DFT results

Crystal & Space group & Case & Theory & Remark & Result \\
\hline
O penetration into Ir(100) & - & O coverage 1.7 atoms/nm², from the most stable surface site to the most stable subsurface site up to 2.15 Å deep & RPBE + harmonic transition-state theory on rescaled rev-vdW-DF2 geometries and vibrations & the same calculation in rev-vdW-DF2 missed its lab check; the real surface reconstructs, unlike this one & log10 of the rate coefficient in 1/s at 200 °C -23.9; log10 of the rate coefficient in 1/s at 300 °C -17.5; log10 of the rate coefficient in 1/s at 400 °C -13.1 \\
bare Ta(110) slab & - & O atom (bonded to C; one of 2 alike) of intact adsorbed Mo(CO)6, surface concentration Γ = 0.81 nm⁻² & PBEsol ΔSCF on r2SCAN+rVV10 geometries & not checked against measurements; a charge-transfer final state, so the main line may lie higher & O 1s XPS chemical shift (work function of the adsorbate-free surface added) from O bound to C in gas-phase molybdenum hexacarbonyl -2.59 eV \\
SiH$_3$CH$_3$(ads) → CH$_3$(ads) + SiH$_3$(ads) on Si-terminated WSi$_2$(112) (tetragonal phase) precovered with 6.4×10¹⁴ Br atoms/cm² & - & slab cell with a surface area of 1.24 nm² & harmonic transition-state theory on r2SCAN+rVV10//rev-vdW-DF2 & the same calculation in rev-vdW-DF2 missed its lab check on clean surfaces' barriers; the surface itself rearranges; the layer has a lower arrangement that the search missed; the layer rearranges into a higher form than its reference, and a lower one may exist; only an estimate, as no saddle converged & 200 °C forward rate constant, log10(k/s⁻¹) -18.3; 300 °C forward rate constant, log10(k/s⁻¹) -13.4; 400 °C forward rate constant, log10(k/s⁻¹) -9.9 \\
bare anatase TiO$_2$(101) slab & - & ordered monolayer of the phosphonic acid C11H23O3P (R-PO(OH)2 → RPO3H* + H*, R = undec-10-enyl, H* on a surface anion), 3.45 × 10¹⁴ molecules/cm², 2 per cell & optB88-vdW on rev-vdW-DF2 geometries & not checked against measurements & reaction energy per molecule relative to the uncoated surface and gas-phase molecules (negative = favorable) -3.42 eV \\
Nb_Ru in RuAl(110) (Al/Ru-terminated, site depth 2.1 Å) & - & - & BEEF-vdW on rescaled rev-vdW-DF2 geometries & the same calculation in rev-vdW-DF2 missed its lab check on pure metals & E$_{sub}$ (Nb replacing Ru, solid Nb and Ru as references) -0.29 eV; solute segregation energy (zero at the corresponding site 4.2 Å deep, negative where this site is more stable) -0.85 eV \\
the product complex of the gas-phase protolysis Ni(CH2CHCH2)Cp + CH3C(O)OH → Ni(CH3C(O)O)Cp + CH3CHCH2 & - & singlet & ωB97X-D3(BJ) & - & molar entropy at 298 K and 1 bar referenced to the isolated reactants -168.9 J/(mol K); Hirshfeld charge of the first reactant fragment 0.33 e \\
bare h-La$_2$O$_3$(0001) & - & C atom (in C4F3; bonded to 2 C and F) of reacted hexafluorobutadiene (split into 3 × F (on La) and C4F3 (on La and O)), surface concentration Γ = 0.83 nm⁻² & PBEsol ΔSCF on r2SCAN+rVV10 geometries & its lab check passed, but had no case like this; other products may be lower; a little less sure, as it converged slowly & binding energy E$_b$ of the carbon 1s level with respect to the vacuum level of the surface without adsorbates (calibrated to one measured line) 292.24 eV \\
SiHI$_2$ on Me-amd-precovered Ni/Si-terminated NiSi(111) (1.9 Me-amd/nm²) & - & 1.54 nm² cell, Me-amd: N,N'-dimethylacetamidinate & r2SCAN+rVV10//rev-vdW-DF2 & the same calculation in rev-vdW-DF2 missed its lab check on clean surfaces; the layer rearranges into a higher form than its reference, and a lower one may exist; an adsorbed state may be short-lived; the search may have missed a lower arrangement of the layer; the clean surface's cell may differ in width & shift in adsorption energy vs. the clean surface (positive if weaker) 0.19 eV \\
near-interface O vacancy with added SH, for a-SiO$_2$ on a-InGaZnO$_4$ & - & 1.3 angstroms inside the InGaZnO$_4$ (amorphous) from interface 1 & HISS & one site in one model; a metastable level in HSE06; the glass itself may hold the carrier; the passivant doesn't stay bonded at the defect; includes a wider rearrangement of the stack; the same calculation in HSE06 missed its lab check & (+3/+2) charge transition level above the VBM of amorphous InGaZnO$_4$ 2.88 eV \\
bare Rh(111) slab & - & Cl atom (in Cl2OW; bonded to W, and to Rh of the surface) of reacted WOCl4 (split into Cl2OW (on Rh) and 2 × Cl (on Rh)), surface concentration Γ = 1.01 nm⁻² & r2SCAN+rVV10 & other products may be lower & bond length d(Cl-W) 2.35 Å; r(Cl_ads–Rh_surf) 2.49 Å; vertical position with respect to the top non-H surface atom prior to adsorption 2.6 Å \\
amorphous In-Ga-O with In:Ga = 1:2 & - & O atom (of a hydroxyl; neighbours Ga at 2.00 Å (which has 5 O), In at 2.19 Å (5 O), In at 2.40 Å (6 O); H at 0.986 Å; 0.99 Å from the defect) at interstitial H (charge +1; as a hydroxyl; nearest metals Ga at 2.5 Å, In at 2.6 Å, Ga at 2.6 Å, In at 2.7 Å and In at 2.9 Å), broadened by 1 eV, energy scale aligned to the experimental peak of ZnO & r2SCAN with a full core hole & not checked against measurements; a learned potential made the glass & O K-edge absorption cross section at the 1st of 2 peaks 0.84 Mb; cross section at the 2nd of 2 maxima in the O K-edge NEXAFS 1.45 Mb \\
clean (111) surface of Cu$_2$O & - & recoil ejection of O from the surface, outward normal impulse on the oxygen atom, bound to the surface via 3 copper neighbors and recessed 0.01 Å from the highest atom, 1.24 nm² simulation cell at 0 K & r2SCAN molecular dynamics & not checked against measurements; from the kinematics of one elastic head-on hit from behind, so not a sputtering threshold & min. He ion impact energy for threshold recoil 10.9 eV; min. Ne ion impact energy for threshold recoil 7.10 eV; min. Ar ion impact energy for threshold recoil 8.58 eV; min. Kr ion impact energy for threshold recoil 13.0 eV; min. Xe ion impact energy for threshold recoil 18.1 eV; threshold incident electron energy E$_{th}$ for knock-on ejection 48.8 keV \\
adsorbate-free Cu(111) & - & one impact of a neutral 25 eV Kr atom, normal incidence, aimed 0.1 Å from the topmost Cu atom, impact parameters 0.10 Å to top-layer Cu and 1.36 Å to Cu lying 2.1 Å below the top, slab temperature 0 K & r2SCAN molecular dynamics & one trajectory, not a mean & maximum depth d$_{max}$ of Kr below the topmost host atom (negative above it) -1.14 Å; projectile–Cu distance of closest approach 1.56 Å; highest single-atom copper recoil energy in the target 17.06 eV \\
non-bridging O bonded to one Al near the a-Al$_2$O$_3$/1L MoS$_2$ interface & - & 0.3 angstroms inside the Al$_2$O$_3$ (amorphous) from interface 2 & HSE06+D3(BJ) & one site in one model; a metastable level; a nearby site is lower; a lower state of another sort isn't counted; includes a wider rearrangement of the stack; the carrier is trapped on other atoms nearby; not converged with the cell's size; this method missed its lab check; includes rebonding & mass-weighted distortion ΔQ (0/-1) 7.5 amu^½ Å \\
MgZnSe$_2$ & #115 & Sn$_\text{Mg}$, chemically ordered alloy & HSE06 & the host's gap may be too narrow & (+2/+1) CTL above the VBM 1.51 eV; (+2/+1) CTL below the CBM 1.44 eV; (+1/0) CTL above the VBM 1.80 eV; (+1/0) CTL below the CBM 1.14 eV \\
aluminium nitride (AlN) & - & Ti$_\text{Al}$, defect conc. 1E20/cm3, q = -1, 2 unpaired e⁻, directional avg., excl. free-carrier scattering & r2SCAN + T-matrix and Boltzmann transport & this method missed its lab check on dopants that give free carriers; the defect's scattering is probably a little low; leaves out scattering by the defect's spin or reorientation & 200 K lattice thermal conductivity 237 W/(m K); 400 K lattice thermal conductivity 120 W/(m K); 600 K lattice thermal conductivity 84.3 W/(m K) \\